DFT results

monoclinic ordered PbS0.8Se0.2(1 0 0) surface [C2/m], 18.5 Å thick film by DFT-r2SCAN → average nearest-neighbour interatomic distance 2.834 Å, vertical distance between the film's topmost and bottommost nuclei 16.93 Å, shortest interatomic distance 2.659 Å
trigonal ordered Cd0.5Hg0.5S0.5Se0.5(11-20) surface [P3m1], 8.5 Å thick film by DFT-r2SCAN → average nearest-neighbour interatomic distance 2.530 Å, vertical distance between the film's topmost and bottommost nuclei 6.944 Å, shortest interatomic distance 2.478 Å
tetragonal ordered InTe0.5Se0.5(1 1 0) surface [P4/mmm], 15.3 Å thick film by DFT-PBE → average nearest-neighbour interatomic distance 2.962 Å, vertical distance between the film's topmost and bottommost nuclei 12.85 Å, shortest interatomic distance 2.805 Å
rock-salt CaSe [Fm-3m], (110) surface, 8.3 Å film by DFT-r2SCAN → average nearest-neighbour interatomic distance 2.858 Å, vertical distance between the film's topmost and bottommost nuclei 6.393 Å, shortest interatomic distance 2.831 Å
rhombohedral ordered In0.8Al0.2P0.6Sb0.4(0 1 0) surface [R3m], 4.3 Å thick film by DFT-PBEsol → average nearest-neighbour interatomic distance 2.500 Å, vertical distance between the film's topmost and bottommost nuclei 3.258 Å, shortest interatomic distance 2.326 Å
trigonal HfWCN(11-20) surface [P3m1], 5.9 Å thick film by DFT-PBEsol → average nearest-neighbour interatomic distance 2.071 Å, vertical distance between the film's topmost and bottommost nuclei 4.574 Å, shortest interatomic distance 1.986 Å
orthorhombic PtNiGe2(1 0 0) surface [Pmn21], 5.4 Å thick film by DFT-r2SCAN → average nearest-neighbour interatomic distance 2.369 Å, vertical distance between the film's topmost and bottommost nuclei 3.616 Å, shortest interatomic distance 2.298 Å
monoclinic NbW(0 0 1) surface [P21/m], 21.2 Å thick film by DFT-PBE → average nearest-neighbour interatomic distance 2.735 Å, vertical distance between the film's topmost and bottommost nuclei 19.59 Å, shortest interatomic distance 2.602 Å
monoclinic TaWGe2Si2(1 0 0) surface [C2/m], 16.4 Å thick film by DFT-PBE → average nearest-neighbour interatomic distance 2.654 Å, vertical distance between the film's topmost and bottommost nuclei 15.11 Å, shortest interatomic distance 2.547 Å
monoclinic Sc3In2GaN6(1 0 0) surface [C2/m], 9.7 Å thick film by DFT-PBE → average nearest-neighbour interatomic distance 2.102 Å, vertical distance between the film's topmost and bottommost nuclei 8.055 Å, shortest interatomic distance 1.978 Å
B1 cadmium oxide(0 0 1) surface, 16.3 Å thick film by DFT (LDA) → average nearest-neighbour interatomic distance 2.324 Å, vertical distance between the film's topmost and bottommost nuclei 13.98 Å, shortest interatomic distance 2.317 Å
tetragonal hafnium oxide(1 0 0) surface [P42/nmc], 16.2 Å thick film by DFT-PBE → average nearest-neighbour interatomic distance 2.049 Å, vertical distance between the film's topmost and bottommost nuclei 14.78 Å, shortest interatomic distance 2.012 Å
ScTaRu2 [Fm-3m], (110) surface, 6.7 Å film by DFT-PBEsol → average nearest-neighbour interatomic distance 2.641 Å, vertical distance between the film's topmost and bottommost nuclei 4.916 Å, shortest interatomic distance 2.592 Å
orthorhombic ordered W0.5Mo0.5GeSi(0 1 0) surface [Amm2], 4.6 Å thick film by DFT-PBE → average nearest-neighbour interatomic distance 2.548 Å, vertical distance between the film's topmost and bottommost nuclei 3.121 Å, shortest interatomic distance 2.480 Å
TaTiSi2 [R-3m], (11-20) surface, 3.6 Å film by DFT-PBEsol → average nearest-neighbour interatomic distance 2.431 Å, vertical distance between the film's topmost and bottommost nuclei 2.376 Å, shortest interatomic distance 2.427 Å
tetragonal CoNi2Si6(1 0 0) surface [I4/mmm], 5.7 Å thick film by DFT-PBE → average nearest-neighbour interatomic distance 2.319 Å, vertical distance between the film's topmost and bottommost nuclei 3.938 Å, shortest interatomic distance 2.279 Å
monoclinic Ge5SiP6 [Cm], nanosheet, 2-layer by PBE+D3(BJ) → average nearest-neighbour interatomic distance 2.338 Å, z_max − z_min of the atomic positions 11.00 Å, mean interlayer distance 6.149 Å
monoclinic Zn2GeP2Cl2 [C2], nanosheet, 1-layer slab by PBE+D3(BJ) → average nearest-neighbour interatomic distance 2.284 Å, z_max − z_min of the atomic positions 3.085 Å, length of lattice vector a 5.352 Å, b-axis lattice constant 5.468 Å
C16 Zr2Rh(1 0 1) surface, 8.4 Å thick film by DFT-r2SCAN → average nearest-neighbour interatomic distance 2.657 Å, vertical distance between the film's topmost and bottommost nuclei 6.941 Å, shortest interatomic distance 2.608 Å
trigonal NiAgIn3(11-20) surface [P3m1], 7.0 Å thick film by DFT-PBE → average nearest-neighbour interatomic distance 2.715 Å, vertical distance between the film's topmost and bottommost nuclei 5.348 Å, shortest interatomic distance 2.617 Å
orthorhombic chromium monoboride(0 0 1) surface [Cmcm], 5.8 Å thick film by DFT-PBEsol (remark: doubtful) → average nearest-neighbour interatomic distance 1.922 Å, vertical distance between the film's topmost and bottommost nuclei 4.348 Å, shortest interatomic distance 1.750 Å
Al2O3 [R3m], (11-20) surface, 9.1 Å film by DFT-PBEsol → average nearest-neighbour interatomic distance 1.802 Å, vertical distance between the film's topmost and bottommost nuclei 8.666 Å, shortest interatomic distance 1.706 Å
WCoB [Pnma], (001) surface, 9.8 Å film by DFT-PBEsol → average nearest-neighbour interatomic distance 2.139 Å, vertical distance between the film's topmost and bottommost nuclei 8.543 Å, shortest interatomic distance 2.013 Å
YN, (001) film, about 15 Å thick, with Sc for the outermost Y by DFT-PBEsol → average nearest-neighbour interatomic distance 2.270 Å, z_max − z_min of the atomic positions 11.80 Å, separation between a replacement atom and the closest atom in the rest of the thin film 2.154 Å